Simulation summary

wurtzite GaN (space group P63mc, No. 186), point defect W_Ga, charge +2, spin 1/2, about Cs symmetry by DD-PBE0 on HSE06 geometries -> net spin magnetization summed over all Ga sites 0.11 electrons, net spin magnetization summed over all N sites 0.20 electrons, net spin magnetization summed over all W sites 0.69 electrons